Simulation summary

## pristine Pt(111), reaction MoO2Cl2 → MoO2Cl* + Cl* at a full inhibitor layer of aniline (bound by aniline → aniline*; 1.8 per nm²), 1.67 nm² cell
rev-vdW-DF2//r2SCAN+rVV10 results
remark: not checked against measurements; an unconfirmed saddle
transition-state energy referenced to the reactants at infinite separation: -1.22 eV
inhibitor-induced shift in transition-state energy (inhibited minus uninhibited surface, each at its best site): -0.13 eV

## CF2 adsorbate on a bare m-HfO2(-111) slab, coverage 0.76 per nm², intact
RPBE-D3//r2SCAN+rVV10 results
remark: not checked against measurements; at best metastable, as a reacted form is lower in r2SCAN+rVV10
adsorption energy, negative when adsorption is favourable: -1.48 eV

## diffusion of the Si vacancy along the coincidence interface of tetragonal MoSi2(110) with Ru(0001), matched at 7:19 surface cells, rotated by 4.2°, Ru strained by 1.6% and 1.3%
RPBE results
remark: the same calculation in r2SCAN missed its lab check; an idealized interface
migration barrier Em, [-111] direction: 0.94 eV
migration barrier in the plane, perpendicular to [-111]: 0.94 eV
migration barrier along the easiest direction, referenced to bulk: 0.41 eV
migration barrier in the easiest direction minus the bulk's, plus the segregation energy: -0.72 eV

## InGaZnO4 in the amorphous phase, In atom (bonded to 5 O; to 4 O without the defect; 2.42 Å from the defect) at interstitial H (charge -1; as a hydroxyl; nearest metals In at 2.4 Å, Zn at 2.5 Å, Ga at 2.6 Å, Zn at 2.9 Å and In at 3.0 Å)
LAK on r2SCAN geometries results
remark: such values missed their lab check, which had only other elements; a learned potential made the glass; the structure isn't a minimum in HSE06; it may ionize in a larger cell; metals trap two of the electrons, and in HSE06 such forms are almost never as stable as charge +1
QCC C_Q for In-115: -309 MHz

## surface reaction HCOOH_ads → HCO_ads + OH_ads over Rh(211)
optB88-vdW//rev-vdW-DF2 results
remark: not checked against measurements
reaction energy relative to isolated adsorbed species, without coadsorbate interactions: -0.45 eV

## NbI2(ads) → NbI(ads) + I(ads) on Si-terminated NbSi2(10-12)
rev-vdW-DF2 results
Nb-I separation at the saddle point for the dissociating bond: 3.42 Å
ν‡ (magnitude of the imaginary frequency, fixed slab): 57 cm^-1
net charge on the adsorbate at the saddle point (Bader partitioning): 0.13 e
ZPE correction to the forward barrier: -0.01 eV

## bare Al(111) surface, surface Al atom (bonded to 9 Al, and to Al of the adsorbate; 0.1 Å above the adsorbate-free surface's top heavy atom) beside intact adsorbed AlCl3, coverage 0.91 per nm²
r2SCAN on r2SCAN+rVV10 geometries results
ground-state Bader charge of Al: 0.25 e
q_Bader(Al) with the core hole (hole charge included): -1.66 e

## gaseous SiF3(OEt), name: ethoxytrifluorosilane
PBE0-D3(BJ)//ωB97X-D3(BJ) results
remark: not checked against measurements
IE_v: 11.51 eV
adiabatic ionization energy (AIE): 10.58 eV

## gaseous Al(CH3CH(CH2)CH3)2(MeCp)
PBE0-D3(BJ) results
shortest Al-C distance from center to ligand: 1.982 Å
length of the longest bond between the Al center and a ligand C atom: 2.356 Å
central-atom Al partial charge, IAO scheme: 1.09 e
Bader partial charge on the central aluminum atom: 2.31 e

## pristine Cu(111), MoCl5 adsorbed on a full inhibitor layer of acetic acid (bound by AcOH → C2H3O2* + ½ H2; 6.7 per nm²), 1.48 nm² cell, gas at 10 Pa
transition-state theory on optB88-vdW//r2SCAN+rVV10 results
remark: not checked against measurements; the adsorbed precursor is ionized, so this holds only at about one per cell; with estimated vibrations
lg θeq for molecular adsorption at 400 °C, with no reactions considered: -5.0

## α-cristobalite SiO2(101) with 4.9 single silanols per nm², reaction O-H* + GaMe3 → O-GaMe2* + CH4 (first ligand exchange), 1.63 nm² cell
r2SCAN+rVV10 results
new Ga-O bond length in the product: 1.83 Å

## TiSi2 (Fddd, orthorhombic), vacancy-mediated migration of Co, on Ti's site, paired with a vacancy of Ti, axes a < b < c, rich limits set by the pure elements or spontaneous vacancies, ignoring other compounds
optB86b-vdW on r2SCAN geometries results
remark: the same calculation in r2SCAN missed its lab check; a structure wasn't relaxed in its final electronic state; an upper bound; diffusion in real samples may be far faster
Ea for diffusion, equilibrium cv, Ti-rich: 7.59 eV
Ea for diffusion, equilibrium cv, Si-rich: 5.94 eV

## gas-phase dissociative electron attachment e⁻ + Hmmp → CH3OCH2C(CH3)OH + CH3⁻, parent molecule: 1-methoxy-2-methyl-2-propanol
CCSD(T)//ωB97X-D3(BJ) results
remark: not checked against measurements
reaction threshold energy from thermochemistry at 0 K: 3.61 eV

## hole-induced peroxide defect (self-trapped holes, net charge +2) in amorphous In-Ga-Zn oxide of atomic ratio In:Ga:Zn = 2:3:1, on atoms within a few Å of an O site at the top of the valence band, originally bonded to Zn at 1.92 Å, Zn at 1.94 Å, In at 2.02 Å
DD-PBE0 results
remark: a learned potential made the glass; not checked against measurements, and a related check on crystals missed; a single hole may be bound too weakly; one site in one model
effective Hubbard correlation energy U of the defect: -0.37 eV

## alpha-Al2O3 (R-3c, rhombohedral), Nb substitutional on Al, charge -1, 3 unpaired electrons, no free-carrier scattering, 1e20 defects/cm³
r2SCAN + T-matrix and Boltzmann transport results
remark: this method missed its lab check on dopants that give free carriers; leaves out scattering by the defect's spin or reorientation
average phonon-defect relaxation rate 1/τ at 2 THz, mass mismatch only: 0.53 ns⁻¹
average phonon-defect relaxation rate 1/τ at 3 THz, mass mismatch only: 4.0 ns⁻¹
average phonon-defect relaxation rate 1/τ at 4 THz, mass mismatch only: 25 ns⁻¹
average phonon-defect relaxation rate 1/τ at 6 THz, mass mismatch only: 210 ns⁻¹
average phonon-defect relaxation rate 1/τ at 8 THz, mass mismatch only: 84 ns⁻¹
average phonon-defect relaxation rate 1/τ at 12 THz, mass mismatch only: 42 ns⁻¹

## reactant complex of the gas-phase protolysis Ir(MeCp)(chd) + HCOOH → Ir(HCOO)(chd) + MeCpH, singlet; MeCpH: 1-methylcyclopentadiene, chd: 1,3-cyclohexadiene
ωB97X-D3(BJ) results
molar entropy at 298 K and 1 bar referenced to the isolated reactants: -155.5 J/(mol K)
q_Hirshfeld (first reactant fragment): 0.06 e